Computed values

1. clean Co(0001) surface, N atom (in CH3N; bonded to C, and to 3 Co of the surface) of the adsorbed product of the step NMe2* → NMe* + CH3* (earlier: NMe2 is adsorbed alone), coverage 1.19 per nm²: PBEsol ΔSCF on r2SCAN+rVV10 geometries (remark: not checked against measurements; the product may have lower forms) core-level N 1s binding-energy shift (relative to N bonded to H and 2 C in gaseous HNMe2, after adding the adsorbate-free surface's work function) -2.55 eV
2. F-covered α-cristobalite SiO₂(101) (F coverage = 4.9 nm⁻²), N atom (bonded to 2 C and Hf, and to Si of the surface) of intact adsorbed Hf(NEtMe)4, coverage 0.61 per nm²: HSE06 ΔSCF on r2SCAN+rVV10 geometries (remark: not checked against measurements) core-level N 1s binding-energy shift (relative to N bonded to 2 C and Hf in gaseous Hf(NEtMe)4) 2.30 eV
3. SiO₂/Si₃N₄ stack, N atom (bonded to 2 Si at 1.66 to 1.70 Å and 1 As at 2.04 Å; bonded to the added As; 1.8 Å into the amorphous Si3N4 from the interface) at a Si dangling bond (backed by two N and one O) with As in place of the Si (charge 0; 0.4 Å into the amorphous Si3N4 from the interface) in a stack: HSE06 ΔSCF (remark: atoms' shifts narrowly missed their lab check; one small model of the interface) core-level N 1s binding-energy shift (relative to the mean line inside the amorphous Si3N4 without the defect) -0.14 eV
4. bare amorphous InGaZnO4, N atom (in C8H24N4Ta; bonded to 2 C and Ta, and to Ga of the surface) of the adsorbed product of the step Ta(NMe2)5 → Ta(NMe2)4* + NMe2*, coverage 0.86 per nm²: PBEsol ΔSCF on r2SCAN+rVV10 geometries (remark: not checked against measurements; one small patch, and a learned potential made the glass; the product may have lower forms) core-level N 1s binding-energy shift (relative to N bonded to 2 C and Ta in gaseous Ta(NMe2)5, a mean over 5 such atoms) 1.34 eV
5. Si(111) with an overlayer of Si₃N₄, N atom (bonded to 3 Si at 1.76 to 1.77 Å; 3.4 Å from the defect's centre; 0.7 Å into the amorphous Si3N4 from the interface) at an N vacancy (charge 0; spin moment 1 μB; 1.2 Å into the amorphous Si3N4 from the interface) in a stack: r2SCAN ΔSCF on HSE06 geometries (remark: atoms' shifts narrowly missed their lab check; one small model of the interface; the mean of any spin-split line) core-level N 1s binding-energy shift (relative to the same atom without the defect) -0.22 eV
6. bare NiAl(110) surface, N atom (bonded to 2 H and C, and to Al of the surface) of intact adsorbed EtNH2, coverage 1.08 per nm²: PBEsol ΔSCF on r2SCAN+rVV10 geometries (remark: not checked against measurements) core-level N 1s binding-energy shift (relative to N bonded to 2 H and C in gaseous EtNH2, after adding the adsorbate-free surface's work function) 0.13 eV
7. clean Al(111) surface, N atom (bonded to 2 C and Zr; one of 2 alike) of intact adsorbed Zr(NMe2)4, coverage 0.91 per nm²: r2SCAN ΔSCF on r2SCAN+rVV10 geometries (remark: not checked against measurements; the hole is probably overscreened in this small cell; a charge-transfer final state, so the main line may lie higher) core-level N 1s binding-energy shift (relative to N bonded to 2 C and Zr in gaseous Zr(NMe2)4, after adding the adsorbate-free surface's work function) -0.32 eV, final-state (screening) part of the N 1s shift (relative to N bonded to 2 C and Zr in gaseous Zr(NMe2)4, after adding the adsorbate-free surface's work function) -1.77 eV
8. c-boron nitride, Sc replacing B (Sc_{B}), charge 0, atom: N with 3 B at 1.51 Å and 1 Sc at 1.89 Å, 1.9 Å from the defect: HSE06 ΔSCF on r2SCAN geometries (remark: such values missed their lab check) core-level N 1s binding-energy shift (relative to the perfect crystal) -1.19 eV
9. AlN (aluminum nitride), Zr-Sc pair (Zr_{Al}–Sc_{Al}), charge +1, atom: N with 2 Al at 1.88 to 1.89 Å, 1 Zr at 2.03 Å and 1 Sc at 2.10 Å, 2.0 Å from the defect: HSE06 ΔSCF on r2SCAN geometries (remark: such values missed their lab check) core-level N 1s binding-energy shift (relative to the perfect crystal) 0.41 eV
10. nitrided SiO2 on the polar faces of 4H-SiC, N atom (bonded to 3 Si at 1.71 to 1.89 Å; 2.4 Å from the defect's centre; 1.1 Å into the amorphous SiO2 from the interface at the Si face (0001) of 4H-SiC) at interstitial H (charge -1; 2.1 Å into the amorphous SiO2 from the interface at the Si face (0001) of 4H-SiC) in a stack: r2SCAN ΔSCF on HSE06 geometries (remark: atoms' shifts narrowly missed their lab check; one small model of the interface) core-level N 1s binding-energy shift (relative to the same atom without the defect) -1.80 eV
11. SiO₂ film on the GaN(1-100) substrate, N atom (bonded to 4 Ga at 1.92 to 1.99 Å; 3.3 Å from the defect's centre; 3.5 Å into the GaN from the interface) at an N vacancy (charge -1; 4.4 Å into the GaN from the interface) in a stack: HSE06 ΔSCF (remark: atoms' shifts narrowly missed their lab check; one small model of the interface) core-level N 1s binding-energy shift (relative to the same atom without the defect) -0.77 eV
12. clean W(110) surface, N atom (bonded to 2 C and Si, and to W of the surface) of intact adsorbed SiMe3(NEt2), coverage 0.88 per nm²: RPBE ΔSCF on r2SCAN+rVV10 geometries (remark: not checked against measurements) core-level N 1s binding-energy shift (relative to N bonded to 2 C and Si in gaseous SiMe3(NEt2), after adding the adsorbate-free surface's work function) 0.67 eV
13. amorphous Si₃N₄ with NH₂ and NH surface densities of 4.3 and 4.3 nm⁻², respectively, N atom (bonded to 2 C and Zr, and to Si of the surface) of intact adsorbed ZrCp(NMe2)3, coverage 0.86 per nm²: r2SCAN ΔSCF on r2SCAN+rVV10 geometries (remark: not checked against measurements; one small patch, and a learned potential made the glass; the surface is metastable, as it has a lower form; partly dissociated, with a bond stretched by over 18%; a bond of the surface opens) core-level N 1s binding-energy shift (relative to N bonded to 2 C and Zr in gaseous ZrCp(NMe2)3, a mean over 3 such atoms) 0.66 eV, initial-state part of the N 1s shift (relative to N bonded to 2 C and Zr in gaseous ZrCp(NMe2)3, a mean over 3 such atoms) 1.46 eV, final-state (screening) part of the N 1s shift (relative to N bonded to 2 C and Zr in gaseous ZrCp(NMe2)3, a mean over 3 such atoms) -0.80 eV
14. m-HfO₂(010) with TiN(001) top and bottom electrodes, N atom (bonded to 5 Ti at 2.10 to 2.18 Å and 1 Hf at 2.17 Å; 3.0 Å from the defect's centre; in the electrode's outer plane) at an N vacancy (in the electrode's outer plane) in a stack: LAK ΔSCF on r2SCAN geometries (remark: atoms' shifts narrowly missed their lab check; one small model of the interface; the stack has a lower, rebuilt form) core-level N 1s binding-energy shift (relative to the same atom without the defect) 0.19 eV
15. hydroxylated monoclinic ZrO2(-111), with 4.5 bridging OH per nm², N atom (bonded to 2 C and Ti; one of 2 alike) of intact adsorbed Ti(NMe2)4, coverage 0.75 per nm²: HSE06 ΔSCF on r2SCAN+rVV10 geometries (remark: not checked against measurements; a bond of the surface opens) core-level N 1s binding-energy shift (relative to N bonded to 2 C and Ti in gaseous Ti(NMe2)4) -0.38 eV
16. amorphous HfO₂ with 6.7 OH groups/nm², N atom (in a molecule with no bond to the surface; bonded to H and 2 C) of intact adsorbed pyrrole, coverage 0.84 per nm²: PBEsol ΔSCF on r2SCAN+rVV10 geometries (remark: not checked against measurements; one small patch, and a learned potential made the glass) core-level N 1s binding-energy shift (relative to N bonded to H and 2 C in gaseous pyrrole) -1.05 eV
17. clean anatase TiO₂(101), N atom (bonded to 2 H and N; donating 2 H bonds to O) of intact adsorbed N2H4, coverage 0.86 per nm²: r2SCAN ΔSCF on r2SCAN+rVV10 geometries (remark: not checked against measurements) core-level N 1s binding-energy shift (relative to N bonded to 2 H and N in gaseous N2H4) -0.88 eV, initial-state part of the N 1s shift (relative to N bonded to 2 H and N in gaseous N2H4) 1.00 eV, final-state (screening) part of the N 1s shift (relative to N bonded to 2 H and N in gaseous N2H4) -1.88 eV
18. Si3N4 on the polar faces of GaN, N atom (bonded to 4 Ga at 1.92 to 1.97 Å; 3.2 Å from the defect's centre; 6.0 Å into the GaN from the interface at the N face (000-1) of GaN) at an N vacancy (charge +1; 6.0 Å into the GaN from the interface at the N face (000-1) of GaN) in a stack: PBEsol ΔSCF on HSE06 geometries (remark: atoms' shifts narrowly missed their lab check; one small model of the interface) core-level N 1s binding-energy shift (relative to the same atom without the defect) 0.38 eV, initial-state part of the N 1s shift (relative to the same atom without the defect) 0.48 eV, final-state (screening) part of the N 1s shift (relative to the same atom without the defect) -0.10 eV
19. pseudomorphic Al₀.₂₅Ga₀.₇₅N/GaN(0001), N atom (bonded to 4 Ga at 1.93 to 1.97 Å; 3.2 Å from the defect's centre; 6.1 Å into the GaN from the interface at the N face (000-1) of GaN) at an N vacancy (charge +1; 6.2 Å into the GaN from the interface at the N face (000-1) of GaN) in a stack: r2SCAN ΔSCF on HSE06 geometries (remark: atoms' shifts narrowly missed their lab check; one small model of the interface; the alloy is an ordered stand-in) core-level N 1s binding-energy shift (relative to the mean line inside the GaN without the defect) 0.38 eV
20. bixbyite-phase In₂O₃(111) after hydroxylation, with 3.4 OH/nm² in bridging positions, N atom (in H3N2; bonded to 2 H and N, and to In of the surface) of the adsorbed product of the step OH* + N2H4 → NHNH2* + H2O, coverage 0.56 per nm²: PBEsol ΔSCF on r2SCAN+rVV10 geometries (remark: not checked against measurements; the product may have lower forms) core-level N 1s binding-energy shift (relative to N bonded to 2 H and N in gaseous N2H4) -0.81 eV
21. clean Ru(0001) surface, N atom (in C8H24N4Ta; bonded to 2 C and Ta) of the adsorbed product of the step Ta(NMe2)5 → Ta(NMe2)4* + NMe2*, coverage 0.99 per nm²: RPBE ΔSCF on r2SCAN+rVV10 geometries (remark: not checked against measurements; the product may have lower forms; the hole is probably overscreened in this small cell; a charge-transfer final state, so the main line may lie higher) core-level N 1s binding-energy shift (relative to N bonded to 2 C and Ta in gaseous Ta(NMe2)5, a mean over 5 such atoms, after adding the adsorbate-free surface's work function) 0.24 eV
22. clean Cu(100) surface, N atom (in FN; bonded to F, and to 4 Cu of the surface) of reacted NF3 (split into FN (on Cu) and 2 × F (on Cu)), coverage 0.99 per nm²: RPBE ΔSCF on r2SCAN+rVV10 geometries (remark: not checked against measurements; other products may be lower) core-level N 1s binding-energy shift (relative to N bonded to 3 F in gaseous NF3, after adding the adsorbate-free surface's work function) -11.16 eV
23. hydroxylated α-Al2O3(0001), with 15.3 bridging OH per nm², N atom (in C8H17Cu2N2; bonded to 2 C and Cu; one of 2 alike) of the adsorbed product of the step O-H* + [Cu(iPr-amd)]2 → O-Cu2(iPr-amd)* + HiPr-amd (iPr-amd = N,N'-diisopropylacetamidinato), coverage 0.73 per nm²: r2SCAN ΔSCF on r2SCAN+rVV10 geometries (remark: not checked against measurements; the product may have lower forms) core-level N 1s binding-energy shift (relative to N bonded to 2 C and Cu in gaseous [Cu(iPr-amd)]2) -0.54 eV, initial-state part of the N 1s shift (relative to N bonded to 2 C and Cu in gaseous [Cu(iPr-amd)]2) 0.06 eV, final-state (screening) part of the N 1s shift (relative to N bonded to 2 C and Cu in gaseous [Cu(iPr-amd)]2) -0.60 eV
24. GaN (gallium nitride), Sc-Sc pair (Sc_{Ga}–Sc_{Ga}), charge 0, atom: N with 4 Ga at 1.96 to 1.98 Å, 3.1 Å from the defect: PBEsol ΔSCF on r2SCAN geometries (remark: such values missed their lab check) core-level N 1s binding-energy shift (relative to the perfect crystal) 0.08 eV
25. hydroxylated hexagonal La2O3(0001), with 10.0 OH per nm², N atom (in C8H24N4Ta; bonded to 2 C and Ta; accepting an H bond from O; one of 4 alike) of the adsorbed product of the step O-H* + Ta(NMe2)5 → O-Ta(NMe2)4* + HNMe2, coverage 0.83 per nm²: HSE06 ΔSCF on r2SCAN+rVV10 geometries (remark: not checked against measurements; one of several forms of this termination; the surface is metastable, as it has a lower form; the product may have lower forms; a little less sure, as it converged slowly) core-level N 1s binding-energy shift (relative to N bonded to 2 C and Ta in gaseous Ta(NMe2)5, a mean over 5 such atoms) -1.64 eV
26. H–Si(100)(2×1) with one Si–H bond per dimer atom, N atom (in C9H17N2Zr; bonded to 2 C and Zr; one of 2 alike) of the adsorbed product of the step Si-H* + ZrCp(NMe2)3 → Si-Zr(C5H5)(NMe2)2* + HNMe2, coverage 0.85 per nm²: PBEsol ΔSCF on r2SCAN+rVV10 geometries (remark: not checked against measurements; the product may have lower forms) core-level N 1s binding-energy shift (relative to N bonded to 2 C and Zr in gaseous ZrCp(NMe2)3, a mean over 3 such atoms) -0.07 eV
27. clean NiSi(010) slab (Miller indices referred to the Pnma cell with b shortest), N atom (bonded to H and 2 Si, and to Si of the surface) of intact adsorbed SiMe3(NHSiMe3), coverage 0.44 per nm²: PBEsol ΔSCF on r2SCAN+rVV10 geometries (remark: not checked against measurements; the thin slab distorts; the surface is metastable, as it has a lower form; at best metastable, as a reacted form is lower) core-level N 1s binding-energy shift (relative to N bonded to H and 2 Si in gaseous SiMe3(NHSiMe3), after adding the adsorbate-free surface's work function) 1.02 eV
28. bare Mo(110), N atom (in C8H24N4Ta; bonded to 2 C and Ta) of the adsorbed product of the step Ta(NMe2)5 → Ta(NMe2)4* + NMe2*, coverage 0.89 per nm²: PBEsol ΔSCF on r2SCAN+rVV10 geometries (remark: not checked against measurements; the product may have lower forms; the hole is probably overscreened in this small cell; a charge-transfer final state, so the main line may lie higher) core-level N 1s binding-energy shift (relative to N bonded to 2 C and Ta in gaseous Ta(NMe2)5, a mean over 5 such atoms, after adding the adsorbate-free surface's work function) 0.43 eV
29. bare Si₀.₅Ge₀.₅(100) in the p(2×2) buckled-dimer reconstruction, N atom (bonded to 3 H, and to Si of the surface) of intact adsorbed NH3, coverage 0.82 per nm²: HSE06 ΔSCF on r2SCAN+rVV10 geometries (remark: not checked against measurements; one random arrangement of the alloy) core-level N 1s binding-energy shift (relative to N bonded to 3 H in gaseous NH3) 1.20 eV